First-principles data

cubic mercury telluride(110) surface (F-43m), 11.5 Å slab by DFT-PBEsol -> nearest-neighbor distance averaged over all atoms 2.778 Å, extent of the slab's atomic coordinates along the surface normal 9.627 Å, minimum distance between any two atoms 2.755 Å
orthorhombic Ta2NbN3(010) surface (Ima2), 4.5 Å slab by DFT (LDA) -> nearest-neighbor distance averaged over all atoms 1.991 Å, extent of the slab's atomic coordinates along the surface normal 3.348 Å, minimum distance between any two atoms 1.972 Å
ZrTiN2 (P4/mmm), (110) surface, 11.1 Å film by DFT-PBE -> nearest-neighbor distance averaged over all atoms 2.165 Å, extent of the slab's atomic coordinates along the surface normal 9.037 Å, minimum distance between any two atoms 2.051 Å
monoclinic CoCu2(110) surface (C2/m), 4.7 Å slab by DFT-PBEsol -> nearest-neighbor distance averaged over all atoms 2.352 Å, extent of the slab's atomic coordinates along the surface normal 3.677 Å, minimum distance between any two atoms 2.230 Å
orthorhombic Ga5As4Sb(100) surface (Imm2), 4.1 Å slab by DFT-PBEsol -> nearest-neighbor distance averaged over all atoms 2.435 Å, extent of the slab's atomic coordinates along the surface normal 3.175 Å, minimum distance between any two atoms 2.411 Å
orthorhombic TaNbP2(010) surface (Imm2), 10.0 Å slab by DFT-r2SCAN -> nearest-neighbor distance averaged over all atoms 2.468 Å, extent of the slab's atomic coordinates along the surface normal 8.439 Å, minimum distance between any two atoms 2.369 Å
indium antimonide, (110) film, ~9 Å thick, outermost Sb replaced by P by DFT (LDA) -> nearest-neighbor distance averaged over all atoms 2.614 Å, vertical distance between the top and bottom atoms 6.669 Å, substituent–host NN distance in the slab 2.529 Å
rock-salt InP (Fm-3m), (110) surface, 7.7 Å film by DFT-PBEsol -> nearest-neighbor distance averaged over all atoms 2.616 Å, extent of the slab's atomic coordinates along the surface normal 5.889 Å, minimum distance between any two atoms 2.612 Å